DFT results

At the LAK on r2SCAN geometries level, an In atom (with a share of the trapped electrons; neighbours O at 2.10, 2.24 and 2.30 Å; nearest metal In at 2.99 Å; 3.11 Å from the defect) at interstitial H (charge -1; as a hydroxyl; nearest metals Zn at 2.4 Å, Ga at 2.4 Å, Zn at 2.7 Å, In at 3.1 Å and In at 3.3 Å) in amorphous InGaZnO4 (a-InGaZnO4) (remark: such values missed their lab check, which had only other elements; a learned potential made the glass; metals trap two of the electrons, and in HSE06 such forms are almost never as stable as charge +1; includes a lasting rearrangement of the glass) shows a quadrupole coupling C_Q of ¹¹⁵In of -278 MHz and a field-gradient asymmetry η of 0.45.